r²SCAN predicts that the (110) surface of Ir2CuZn (P4mm) (7.7 Å film) has a surface energy of 2.30 J/m2. vdW-DF2 gives the point defect V(Cu)^0 in CuK2RbCs2Sb2 (R-3m) (32-site supercell) a calculated largest energy gap near the Fermi level of 0.654 eV and a calculated ε(lowest unoccupied) − ε(highest occupied) of 0.029 eV. DFT-LDA gives the point defect In(Pd) in Pd2Ti (I4/mmm) (site fraction 1/18) (remark: doubtful: it includes the strain energy of another functional's geometry) a substitutional energy of -0.10 eV. r2SCAN+D3(BJ) gives a two-dimensional crystal of Ga2S3 (digallium trisulfide) (Cmc2_1) (thickness of 2 layers) a cleavage energy E_cl of 0.32 J/m2. r²SCAN gives the point defect Mo(Ru) (site 1 of 2) in Ru3LaBa4O12 (R-3m) (site fraction 1/6) (remark: not the ground state) a DOS within ~0.4 eV of E_F of 0.322 states/eV per atom, a spin polarization near E_F of -67.88 %, a net μ_spin per cell of 8 Bohr magnetons and a largest on-site spin moment of 1.151 Bohr magnetons. r2SCAN+rVV10 predicts that the (110) surface of Ti3Pd2 (P4/mmm) (8.0 Å film) has a net magnetic moment μ of 0.43 μ_B/atom. DFT-LDA predicts that Mo3Nb2Ta (P4/mmm) has a DOS within ~0.2 eV of E_F of 0.602 states/eV per atom. RS-DDH gives the point defect Pb(Ga) in chalcopyrite silver gallium disulfide (I-42d) (site fraction 1/16) (remark: doubtful) a calculated largest energy gap near the Fermi level of 0.782 eV. Experiment gives undoped AgGaS2 (I-42d) a band gap of 2.73 eV.